Mn2IrCo2PtAl2 [P-4m2], copper at the iridium position (Cu_Ir), 1 in 4
functional: DFT-PBEsol
substitution energy E_sub: 1.3 eV

La3PSe2 [C2/m]
functional: r²SCAN+SOC
DOS within ~0.4 eV of EF: 0.456 states/eV per atom

Ni2Cu4Al9 [P-3m1], cadmium at the copper position (Cd_Cu) (next to 8 Al and 3 Ni), 1 in 12
functional: DFT-r2SCAN
unit-cell parameter a: 4.112 Å
length of lattice vector c: 14.78 Å
average distance from the impurity site to the 11 nearest atoms: 2.709 Å
lattice volume change on a per-atom basis: 1.788 %

V3Cu [Cmmm], (010) surface, 9.7 Å film
functional: r²SCAN+D3(BJ)
DOS within ~0.2 eV of EF: 0.977 states/eV per atom